Computed values

Formula; Space group; Case; Functional; Remark; Result
gaseous ZnEt2(OMe2); -; name: (dimethyl ether)diethylzinc; ωB97M-V//ωB97X-D3(BJ); not checked against measurements; "vertical ionization potential 8.15 eV; adiabatic ionization energy 7.38 eV"
amorphous In-Ga-Zn-O (In:Ga:Zn = 1:3:2); -; O atom (bonded to 1 In, 2 Ga and 1 Zn at 1.94 to 2.28 Å), defect-free, quenched sample 4; r2SCAN with semicore states; "such values missed their lab check; a learned potential made the glass"; ¹⁷O C_Q -2.24 MHz
gas-phase reaction Te(NEt2)2 → Te(NEt2) + NEt2; -; -; a collision-limit estimate on CCSD(T)//PBE0-D3(BJ); not checked against measurements; "upper limit of log10 k∞ (k∞ in s⁻¹) at 200 °C 0.8; upper limit of log10 k∞ (k∞ in s⁻¹) at 300 °C 4.2; upper limit of log10 k∞ (k∞ in s⁻¹) at 400 °C 6.6"
gas-phase ion-pair formation e⁻ + SiCl(OMe)2 → Si(OMe)2⁺ + Cl⁻ + e⁻; -; -; PBE0-D3(BJ)//ωB97X-D3(BJ); not checked against measurements; Eth (thermochemical, 0 K) 7.79 eV
cubic aluminum arsenide; -; vacancy on the arsenic sublattice (VAs), in its lowest form at each charge; HSE06; not checked against measurements; principal value of the isotropic elastic dipole tensor, P, for q = +1 and EF = E_VBM (positive = expansive) -5.5 eV
amorphous In-Ga-Zn-O (In:Ga:Zn = 3:1:2); -; "O atom (bonded to 2 In, 1 Ga and 1 Zn; 3.43 Å from the defect) at an O vacancy (charge 0; the missing O was bonded to 3 In; nearest metals In at 1.3 Å, In at 1.9 Å, In at 2.6 Å, In at 3.6 Å and Zn at 3.8 Å)"; r2SCAN; "not checked against measurements; a learned potential made the glass; with the core hole its sign may differ"; "ΔEB(O 1s, initial state) with respect to the pristine-film O average 0.47 eV; ΔEB(O 1s, initial state) with respect to the same site in the defect-free cell -0.04 eV"
vacant O site in amorphous InGaZnO4 (270 K/ps quench); -; 168-atom sample no. 3; r2SCAN; "a learned potential made the glass; not checked against measurements; the RPA puts such levels lower in energy"; E_CBM − ε(+2/0), each charge state in its own ground-state site -0.07 eV
gaseous Te(iPr); -; name: isopropyltellurium; r2SCAN-D4//ωB97X-D3(BJ); "not checked against measurements; a structure keeps a stray imaginary mode"; "vertical ionization potential 8.05 eV; adiabatic ionization energy 8.02 eV; vertical first electron affinity 1.67 eV; adiabatic electron affinity 1.72 eV"
amorphous SiO2 with 4.1 OH per nm²; -; "Mo(CO)6 adsorbed on a full inhibitor layer of trimethoxy(propyl)silane (bound by Si(nPr)(OMe)3 + H* → SiC5H13O2* + CH4O; 2.8 per nm²), 1.45 nm² cell"; transition-state theory on HSE06-D3(BJ)//r2SCAN+rVV10; "not checked against measurements; one patch of a glass that a learned potential made; the slab has a lower form; with estimated vibrations"; "Arrhenius Ea for molecular desorption at 250 °C 0.41 eV; log10 k_des (k_des in s⁻¹) for desorption of the intact molecule at 150 °C 11.5; log10 k_des (k_des in s⁻¹) for desorption of the intact molecule at 250 °C 12.5; log10 k_des (k_des in s⁻¹) for desorption of the intact molecule at 350 °C 13.1"
[Cu(NH3)(H2O)2]⁺ dissolved in water; -; T-shaped, singlet; ωB97M-V/SMD//B3LYP-D4 with 12 explicit outer waters; -; total charge on the outer waters from IAO population analysis 0.20 e
AlN(0001), with NH2 on three in four of the top Al atoms and NH3 on the rest, carrying the product of N-H* + Ru(EtCp)2 → N-Ru(EtCp)* + EtCpH; -; reaction Ru(EtCp)* + H2 → RuH* + EtCpH, 1.00 nm² cell; rev-vdW-DF2//r2SCAN+rVV10; "not checked against measurements; a structure isn't fully relaxed; the polar slab has an unscreened field; the precursor's own reaction is doubtful; the reference surface relaxed to a lower form"; "overall reaction energy, separated reactants to separated products 3.49 eV; product desorption energy 2.46 eV"
Ca5Si3; I4/mcm, no. 140; r2SCAN structure; r2SCAN; the structure isn't fully relaxed; mean Fermi velocity vF 2.25 ×10⁵ m/s
bare molybdenum(110); -; "reaction Mo(MeCp)(CO)2(NO) → O* + C8H7MoNO2* (Mo(MeCp)(CO)2(NO) = dicarbonyl(methylcyclopentadienyl)(nitrosyl)molybdenum) at a full inhibitor layer of (dimethylamino)trimethylsilane (bound by SiMe3(NMe2) → SiC5H14N* + ½ H2; 2.0 per nm²), less one molecule per cell,, 1.54 nm² cell, gas at 10 Pa"; transition-state theory on optB88-vdW//r2SCAN+rVV10; "not checked against measurements; an unconfirmed saddle; with estimated vibrations"; "log10 of the net turnover frequency in s⁻¹ at 150 °C, neglecting competing reactions 4.2; log10 of the net turnover frequency in s⁻¹ at 250 °C, neglecting competing reactions 4.2; log10 of the net turnover frequency in s⁻¹ at 350 °C, neglecting competing reactions 4.1"
tantalum; Im-3m, no. 229; in biaxial tension in (111), equal strains in the plane, free along its normal; r2SCAN; "not checked against measurements; approximate; only a few wavevectors were tested"; "Cauchy stress at the first lattice instability (soft-phonon type) 13.5 GPa; in-plane equibiaxial strain ΔL/L0 at which the lattice first becomes unstable 6.5 %"
intermediate in the aqueous cleavage of the Zn-O bond of Zn(OH)(H2O)2-OZn(OH)(H2O)2 (a cluster model of an oxide of In, Ga, Zn or Sn, such as IGZO or ITO) by Cl⁻; -; "3 further explicit waters, etchant at 1 mol/L, a path on which the metal first binds the new group; at this point: with the bond whole and a new group other than water on the metal"; B3LYP-D4/C-PCM; -; "Zn–O distance to the leaving group 2.029 Å; Zn–Cl bond distance (new bond) 2.317 Å; angle between the newly formed bond and the leaving-group bond 109 °"
clean NiSi(010) (Pnma setting, b the shortest axis); -; "surface Ni atom (bonded to 4 Si, and to C and Co of the adsorbate; level with the adsorbate-free surface's top heavy atom) beside intact adsorbed CoCp(CO)2, coverage 0.89 per nm²"; r2SCAN ΔSCF on r2SCAN+rVV10 geometries; "its lab check passed, but had no case like this; the thin slab distorts; the surface is metastable, as it has a lower form; partly dissociated, with a bond stretched by over 18%; its calibration, in a metal, may not carry over; a bond of the surface opens"; Ni 2p3/2 BE (vs. EF, one-point calibration to experiment) 853.51 eV
gas-phase reaction Sn(NiPr2)4 → SnH(NiPr2)3 + iPrN=CMe2; -; -; r2SCAN-D4//PBE0-D3(BJ); not checked against measurements; enthalpy change of the reaction at 298 K 18.7 kJ mol⁻¹
interstitially incorporated H close to where the SiO2 film meets the 4H-SiC(1-100) substrate; -; 0.9 Å into the amorphous SiO2 from interface 1, bonded to 1 O at charge +1, bonded to 1 O at charge -1; TASK; "one site in one model; the H stays a proton, with its electrons on the stack's own atoms; the same calculation in HSE06 missed its lab check"; Et − Ev (+1/-1), 4H-SiC 1.08 eV
dissociative attachment process e + TaCl5 → Cl + TaCl4⁻ in the gas phase; -; -; B2GP-PLYP-D3(BJ)//ωB97X-D3(BJ); "not checked against measurements; a ground state's spin is unsure"; Eth (thermochemical, 0 K) 1.98 eV
tetragonal (P42/nmc) HfO2 with Gd on 12.5% of the cation sites and compensating vacancies on 3.12% of the O sites; -; clamped to the polar phase's (001) plane at 0% biaxial strain, in its own lowest orientation, one quasi-random Hf28Gd4O62 cell; PBEsol; "not checked against measurements; the tetragonal cell is distorted, and is tetragonal only on average"; "smallest pseudocubic lattice constant 5.063 Å; median of the three pseudocubic lattice parameters 5.121 Å; long-axis lattice parameter of the pseudocubic cell 5.250 Å"
FSG (SiOF) with 7 at.% F (modeled as Si36F8O68); -; one triplet O2 molecule, at one cell's bottleneck, in a ring of 11 Si and 11 O atoms, centred 2.22 Å from the nearest atom of the undisturbed glass, closest contact O to O 2.60 Å; r2SCAN+rVV10; "the glass is a bond-switching model; the search can miss sites where the gas takes an electron or reacts"; "site-to-site jump distance across the barrier 4.4 Å; max. net displacement of a matrix atom in the diffusion jump 0.6 Å; migration energy Em for that individual jump from its shallower side, computed with coarser settings 0.01 eV; migration energy Em for that individual jump from its deeper side, computed with coarser settings 0.59 eV"
HfO2 in the tetragonal P42/nmc structure with Sc replacing 18.8% of the cations, charge-balanced by vacancies on 4.69% of the O sites; -; stress-free, one quasi-random Hf26Sc6O61 cell; HSE06; "not checked against measurements; the tetragonal cell is distorted, and is tetragonal only on average; nearer to cubic than to tetragonal"; mean high-frequency relative permittivity 4.35
the gas-phase dissociative electron attachment e⁻ + AlMeBr → AlMe + Br⁻; -; -; r2SCAN-D4//ωB97X-D3(BJ); not checked against measurements; Eth (thermochemical, 0 K) -0.03 eV
reaction Ru(dmpd)2* → Ru(CH3C(CH)CHC(CH2)CH3)(dmpd)* + H* on Ru(10-15); -; dmpd: 2,4-dimethylpentadienyl; harmonic transition-state theory on r2SCAN+rVV10//rev-vdW-DF2; the same calculation in rev-vdW-DF2 missed its lab check on barriers; "log10(kf/s⁻¹) at 200 °C 13.0; log10(kf/s⁻¹) at 300 °C 13.1; log10(kf/s⁻¹) at 400 °C 13.1; log10 of the site-normalized backward rate constant in s⁻¹ at unit coverages, 300 °C -2.7; log10 of the fraction of gas-phase collisions with the surface that lead to reaction at 300 °C 0.0"